Calculated properties

Cs3Na3CdBr8 (R-3m) by r²SCAN+rVV10 → quadrupole coupling size (Na) 0.752 MHz, highest NQR line (Na) 0.376 MHz, field gradient Vzz (Cd) 1.38 ×10²¹ V/m², field gradient's asymmetry (Cd) 0.00